At the rev-vdW-DF2 level, monoclinic Sn(NH<sub>3</sub>)BrCl (Cm, #8) shows a ΔE<sub>f</sub> of -0.65 eV atom⁻¹.
According to r2SCAN+U, monoclinic CsLiV<sub>2</sub>Si<sub>4</sub>O<sub>12</sub> (C2/m, #12) has a ΔE<sub>f</sub> of -2.88 eV atom⁻¹.
At the r2SCAN+rVV10 level, orthorhombic PbSnS<sub>2</sub> (Pmc2<sub>1</sub>, #26) shows a ΔE<sub>f</sub> of -0.60 eV atom⁻¹.
At the r2SCAN level, Hf3TaAl2C2 (P3m1) shows a ΔE<sub>f</sub> of -0.72 eV atom⁻¹.
According to HSE06, monoclinic NaSr<sub>2</sub>Zr<sub>2</sub>TaN<sub>6</sub> (C2/m, #12) has a ΔE<sub>f</sub> of -1.27 eV atom⁻¹.
At the r2SCAN level, tetragonal Ga<sub>4</sub>Al (I4/m, #87) shows a ΔE<sub>f</sub> of 0.14 eV atom⁻¹.
According to r2SCAN+rVV10, Sr5As4 (Cmce) has a ΔE<sub>f</sub> of -1.36 eV atom⁻¹.
At the r2SCAN level, triclinic Ga<sub>3</sub>AlO<sub>6</sub> (P-1, #2) shows a ΔE<sub>f</sub> of -2.38 eV atom⁻¹.
According to r2SCAN, rhombohedral TiNbN<sub>2</sub> (R-3m, #166) has a ΔE<sub>f</sub> of -1.55 eV atom⁻¹.
At the r2SCAN level, W5B4C (P-4m2) shows a ΔE<sub>f</sub> of -0.25 eV atom⁻¹.
At the r2SCAN level, rhombohedral Ba<sub>7</sub>Ca<sub>2</sub>Mn<sub>5</sub>O<sub>20</sub> (R-3m, #166) shows a ΔE<sub>f</sub> of -2.70 eV atom⁻¹.
According to r2SCAN, monoclinic RbSb<sub>2</sub>O<sub>4</sub>(PO<sub>4</sub>) (C2/c, #15) has a ΔE<sub>f</sub> of -1.93 eV atom⁻¹.
At the r2SCAN level, rhombohedral Co<sub>4</sub>Sn<sub>3</sub>Ge<sub>3</sub>Te<sub>6</sub> (R-3, #148) shows a ΔE<sub>f</sub> of -0.17 eV atom⁻¹.
According to r2SCAN, orthorhombic Rb<sub>2</sub>HfTaON<sub>3</sub> (Pbca, #61) has a ΔE<sub>f</sub> of -1.58 eV atom⁻¹.
According to r2SCAN, hexagonal Zr<sub>3</sub>O (P6<sub>3</sub>22, #182) has a ΔE<sub>f</sub> of -1.52 eV atom⁻¹.
At the r2SCAN level, Ni2Ir (Cmcm) shows a ΔE<sub>f</sub> of 0.01 eV atom⁻¹.